When butanal adsorbed on bare Ru(0001) (1.01 nm² cell, gas at 10 Pa) is calculated with transition-state theory on rev-vdW-DF2//r2SCAN+rVV10 (remark: this method missed its lab check on desorption), the log10 of the equilibrium fractional coverage by the intact molecule, ignoring reactions (250 °C) is -0.9.
We ran transition-state theory on HSE06-D3(BJ)//r2SCAN+rVV10 on SiH4 adsorbed on methylated amorphous SiO2 (a model of SiOCH), with 2.8 Si-CH3 and 1.4 OH per nm² (1.45 nm² cell, gas at 10 Pa) (remark: not checked against measurements; one patch of a glass that a learned potential made; the slab may have a lower form) and found that its log10 of the equilibrium fractional coverage by the intact molecule, ignoring reactions (250 °C) is -6.5.
We ran transition-state theory on HSE06-D3(BJ)//r2SCAN+rVV10 on (cyclopentadienyl)tris(dimethylamido)hafnium adsorbed on a full inhibitor layer of trichloro(propyl)silane (bound by Si(nPr)Cl3 + H* → SiC3H7Cl2* + HCl; 2.5 per nm²) on non-crystalline HfO2 with 6.7 surface OH groups per square nanometer (1.19 nm² supercell, gas pressure 10 Pa) (remark: not checked against measurements; one patch of a glass that a learned potential made; with estimated vibrations) and found that its log10 of the equilibrium fractional coverage by the intact molecule, ignoring reactions (250 °C) is -7.5.
When HfCl4 adsorbed on bare Pt(111) slab (1.07 nm² supercell, gas pressure 10 Pa) is calculated with transition-state theory on optB88-vdW//r2SCAN+rVV10 (remark: not checked against measurements; its electronic state is in doubt), the log10 of the equilibrium fractional coverage by the intact molecule, ignoring reactions (250 °C) is -0.1.
When HfCl4 adsorbed on a full inhibitor layer of aniline (bound by aniline + OH* → C6H6N* + H2O; 2.3 per nm²), less one molecule per cell, on hydroxylated (-111) surface of monoclinic ZrO2, with 4.5 bridging OH groups per nm² (1.33 nm² supercell, gas pressure 10 Pa) is calculated with transition-state theory on rev-vdW-DF2//r2SCAN+rVV10 (remark: not checked against measurements; with estimated vibrations), the log10 of the equilibrium fractional coverage by the intact molecule, ignoring reactions (250 °C) is 0.0.
We ran transition-state theory on r2SCAN+rVV10 on MoCl5 adsorbed on a full inhibitor layer of benzaldehyde (bound by benzaldehyde → C7H5O* + ½ H2; 2.0 per nm²) on bare Mo(110) slab (1.54 nm² supercell, gas pressure 10 Pa) (remark: not checked against measurements; with estimated vibrations) and found that its log10 of the equilibrium fractional coverage by the intact molecule, ignoring reactions (400 °C) is 0.0.
When Mo(CO)6 adsorbed on (0001)-oriented 4H-SiC whose topmost Si atoms each carry one OH (0.98 nm² supercell, gas pressure 10 Pa) is calculated with transition-state theory on r2SCAN+rVV10 (remark: not checked against measurements; on the hexagonally stacked one of this polytype's two terraces), the log10 of the equilibrium fractional coverage by the intact molecule, ignoring reactions (250 °C) is -9.6.
When tetrakis(dimethylamido)hafnium adsorbed on a-Si2N2O surface with 1.7 NH2 nm⁻², 3.4 OH nm⁻² and 3.4 NH nm⁻² (1.18 nm² supercell, gas pressure 10 Pa) is calculated with transition-state theory on r2SCAN+rVV10 (remark: not checked against measurements; crowded by its periodic images; one patch of a glass that a learned potential made; the adsorbed molecule has a nearly broken bond; the slab has a lower form), the log10 of the equilibrium fractional coverage by the intact molecule, ignoring reactions (250 °C) is -6.8.
When pyridine adsorbed on amorphous WO3 surface bearing 4.1 OH groups per square nanometer, a model of the native oxide on W metal (1.46 nm² supercell, gas pressure 10 Pa) is calculated with transition-state theory on HSE06-D3(BJ)//r2SCAN+rVV10 (remark: not checked against measurements; one patch of a glass that a learned potential made), the log10 of the equilibrium fractional coverage by the intact molecule, ignoring reactions (250 °C) is -2.5.
When trichloro(cyclopentadienyl)hafnium adsorbed on a full inhibitor layer of acetic acid (bound by AcOH + NH2* → C2H3O2* + NH3; 4.3 per nm²) on a-Si3N4 with 4.3 NH2/nm² and 4.3 NH/nm² (1.16 nm² supercell, gas pressure 10 Pa) is calculated with transition-state theory on ωB97M-V//r2SCAN+rVV10 (remark: not checked against measurements; one patch of a glass that a learned potential made; the slab has a lower form; with estimated vibrations), the log10 of the equilibrium fractional coverage by the intact molecule, ignoring reactions (250 °C) is -4.7.
We ran transition-state theory on ωB97M-V//r2SCAN+rVV10 on dicarbonyl(methylcyclopentadienyl)(nitrosyl)molybdenum adsorbed on a full inhibitor layer of aniline (bound by aniline + OH* → C6H6N* + H2O; 4.5 per nm²), less one molecule per cell, on non-crystalline Al2O3 with 7.2 surface OH groups per square nanometer (1.11 nm² supercell, gas pressure 10 Pa) (remark: not checked against measurements; one patch of a glass that a learned potential made; the slab has a lower form; with estimated vibrations) and found that its log10 of the equilibrium fractional coverage by the intact molecule, ignoring reactions (250 °C) is -7.9.
When RuO4 adsorbed on clean TiN(100) (1.16 nm² supercell, gas pressure 10 Pa) is calculated with transition-state theory on optB88-vdW//r2SCAN+rVV10 (remark: not checked against measurements; the adsorbed molecule has a nearly broken bond), the log10 of the equilibrium fractional coverage by the intact molecule, ignoring reactions (250 °C) is 0.0.
We ran transition-state theory on optB88-vdW//r2SCAN+rVV10 on bis(ethylbenzene)molybdenum adsorbed on a full inhibitor layer of trimethoxy(propyl)silane (bound by Si(nPr)(OMe)3 → SiC5H13O2* + CH2O* + ½ H2; 2.0 per nm²), less one molecule per cell, on bare W(110) slab (1.48 nm² supercell, gas pressure 10 Pa) (remark: not checked against measurements; the reference layer relaxed to a lower form; with estimated vibrations) and found that its log10 of the equilibrium fractional coverage by the intact molecule, ignoring reactions (250 °C) is -3.2.
We ran transition-state theory on HSE06-D3(BJ)//r2SCAN+rVV10 on AsH3 adsorbed on clean p(2×2)-reconstructed Ge(100) surface with asymmetric dimers (1.28 nm² supercell, gas pressure 10 Pa) (remark: not checked against measurements) and found that its log10 of the equilibrium fractional coverage by the intact molecule, ignoring reactions (250 °C) is -2.6.
When bis(ethylcyclopentadienyl)ruthenium adsorbed on a full inhibitor layer of ethanol (bound by EtOH + OH* → C2H5O* + H2O; 5.6 per nm²) on Cu2O(100) with 5.6 bridging OH/nm² (model of native copper oxide) (1.43 nm² supercell, gas pressure 10 Pa) is calculated with transition-state theory on HSE06-D3(BJ)//r2SCAN+rVV10 (remark: not checked against measurements; with estimated vibrations), the log10 of the equilibrium fractional coverage by the intact molecule, ignoring reactions (250 °C) is -9.4.
We ran transition-state theory on rev-vdW-DF2//r2SCAN+rVV10 on tetrakis(dimethylamido)hafnium adsorbed on a full inhibitor layer of ethanol (bound by EtOH → C2H5O* + ½ H2; 4.7 per nm²), less one molecule per cell, on bare Cu(111) slab (1.48 nm² supercell, gas pressure 10 Pa) (remark: not checked against measurements; the inhibitors move aside, over an unknown barrier; with estimated vibrations) and found that its log10 of the equilibrium fractional coverage by the intact molecule, ignoring reactions (250 °C) is -13.7.
We ran transition-state theory on optB88-vdW//r2SCAN+rVV10 on Si2H6 adsorbed on Si0.5Ge0.5(100)-(2×1), with one Cl on each dimer atom (1.22 nm² cell, gas at 10 Pa) (remark: not checked against measurements; a lower, reacted state exists; one random arrangement of the alloy) and found that its log10 of the equilibrium fractional coverage by the intact molecule, ignoring reactions (250 °C) is -8.2.